Computed values

- monoclinic Sr$_{2}$CdSn$_{3}$ [Cm, No. 8]: HSE06 hybrid DFT ΔH$_{f}$ -0.50 eV per atom
- orthorhombic Ga$_{3}$AlAs$_{2}$Sb$_{2}$ [Pmm2, No. 25]: LDA+SOC ΔH$_{f}$ -0.21 eV per atom